Calculated properties

compound & symmetry & system & theory & remark & formation energy [eV per atom] & experiment \\
\hline
Pd3CuSn4 & P-3m1 & - & DFT (PBE) & - & -0.38 & - \\
AuBiO₃ & Ama2, no. 40 & - & DFT-LDA & doubtful: it includes the strain energy of another functional's geometry & -0.92 & - \\
AgCuNi₄Te₈ & F4̄3m, no. 216 & - & MACE-MPA-0 (machine-learned potential) & - & -0.18 & - \\
ordered LiBa₀.₅Sr₀.₅F₃ & P4/mmm, no. 123 & - & SevenNet-0 (machine-learned potential) & - & -3.45 & - \\
orthorhombic NiSi & Pnma, no. 62 & - & DFT-LDA & doubtful: it includes the strain energy of another functional's geometry & -0.58 & formation enthalpy -85.9 kJ/mol \\
Bi3Sb2AsSe3Te6 & - & sheet & PET-OMAD-S (machine-learned potential) & - & -0.16 & - \\
ordered In₀.₆₂₅Ga₀.₁₂₅Al₀.₂₅P₀.₇₅As₀.₂₅ & Cm, no. 8 & - & DFT-LDA & - & -0.29 & - \\
Mg7CdZn2S6Se4 & P1 & - & PET-OMat-S (machine-learned potential) & - & -1.15 & - \\
beta1-NiZn & - & - & DFT (PBE) & - & -0.25 & - \\
ordered In₀.₇₅Ga₀.₂₅Se & Cm, no. 8 & - & PBEsol+D3(BJ) & doubtful: it includes the strain energy of another functional's geometry & -0.43 & - \\
Cd₃CoS₄ & Amm2, no. 38 & - & PET-OMat-S (machine-learned potential) & - & -0.47 & - \\
Ga₂InO₆Sc & R3, no. 146 & - & DFT-LDA & doubtful: it includes the strain energy of another functional's geometry & -2.51 & - \\